Calculated properties

A carbon–beryllium defect pair (C_N–Be_B) in h-boron nitride (at the measured lattice, charge 0, spin 1, about C2v symmetry, nucleus: B with 3 N at 1.41 to 1.47 Å, 3.05 Å from the atom with the most spin, mean of 2 alike) was studied in r2SCAN on HSE06 geometries (remark: the ground state is unsure; in a test radical the isotropic part was over 25% off the all-electron value), where its isotropic ¹¹B hyperfine coupling constant equals -2.19 MHz and its A_dip(¹¹B) (A∥ = A_iso + 2A_dip) equals 0.52 MHz.